DFT results

PET-OMat-S (machine-learned potential) predicts that the (11-20) facet of trigonal In₃NAs₂ (P3m1) (6.0 Å thick film) has an E_surf of 0.4 J/m².
PBE predicts that the (100) surface of TiSiO4 (C2/m) (8.9 Å film) (remark: doubtful: it includes the strain energy of another functional's geometry) has an E_surf of 0.8 J/m².
EAM (force field) gives the (010) facet of monoclinic PtNiCu₂ (Cm) (5.3 Å thick film) an E_surf of 2.4 J/m².
PET-OMat-S (machine-learned potential) predicts that the (100) facet of tetragonal In₅P₃As₂ (I-4m2) (4.3 Å thick film) has an E_surf of 0.4 J/m².
r²SCAN predicts that the (010) facet of orthorhombic Ag₂PdO₂ (Immm) (6.8 Å thick film) has an E_surf of 0.9 J/m².
r²SCAN gives the (010) facet of orthorhombic GaAl₂P₂As (Imm2) (9.8 Å thick film) an E_surf of 0.9 J/m².
SevenNet-l3i5 (machine-learned potential) gives the (100) facet of orthorhombic TiNiSi₂ (Pmn2₁) (5.7 Å thick film) an E_surf of 1.3 J/m².
SevenNet-l3i5 (machine-learned potential) gives the (110) surface of Ni2HgSi (P4/mmm) (8.1 Å film) an E_surf of 0.5 J/m².
PET-OMat-S (machine-learned potential) gives the (100) facet of tetragonal CuBiOTe (P4/nmm) (8.1 Å thick film) an E_surf of 0.3 J/m².
r²SCAN gives the (100) facet of marcasite-type CuSe₂ (12.7 Å thick film) (remark: doubtful: it includes the strain energy of another functional's geometry) an E_surf of 0.5 J/m².
r²SCAN gives the (110) facet of orthorhombic CuSn₄ (Ccce) (11.3 Å thick film) (remark: doubtful: it includes the strain energy of another functional's geometry) an E_surf of 0.4 J/m².
PBEsol gives the (111) facet of Cu3Au-type TiPt₃ (6.8 Å thick film) an E_surf of 2.1 J/m².